Simulation summary

ordered Cs0.5Rb0.5H in P4/mmm by r2SCAN → E_mix (ref. RbH and CsH, both Fm-3m) 12.86 meV/atom